Calculated properties

CaSi (space group Cmcm, No. 63) by r2SCAN meta-GGA → states at the Fermi level 0.42 per eV per atom
CaGa4 (space group C2/m, No. 12) by r2SCAN meta-GGA → states at the Fermi level 0.15 per eV per atom